First-principles data

Compound, Case, Functional, Remark, net charge on O from ground-state IAO population analysis [e]
SiO2 on Si(001) (model 2), O atom (bonded to 2 Si at 1.63 to 1.66 Å with an angle of 141°; 2.9 Å from the defect's centre; 0.7 Å into the Si from the interface) at interstitial H (charge 0; spin moment 1 μB; 0.1 Å into the Si from the interface) in a stack, DFT-HSE06, one small model of the interface, -0.89
Si(001)/SiO₂/HfO₂ structure with aluminum incorporated in the gate dielectric, O atom (bonded to 2 Si at 1.63 to 1.64 Å with an angle of 119°; 2.4 Å into the amorphous SiO2 from the SiO2/HfO2 interface nearest the channel's lower face) in a stack, DFT-HSE06, one small model of the interface, -0.91
model 2 of a 4H-SiC slab with SiO₂-covered polar surfaces, O atom (bonded to 2 Si at 1.63 Å with an angle of 128°; 5.2 Å into the amorphous SiO2 from the interface at the Si face (0001) of 4H-SiC) in a stack, DFT-HSE06, one small model of the interface, -0.91